Simulation summary

HISS predicts that H_i defect in amorphous Sn-Zn oxide, cation ratio Sn:Zn = 1:2 (averaged over samples, E$_F$ at the CBM, relative to ½H$_2$) (remark: a learned potential made the glass; the activation energy is too high, to judge by measurements on In-Ga-Zn oxides) has an E$_{form}$,min + E$_{mig}$ (long-range), charge +1 of 0.59 eV.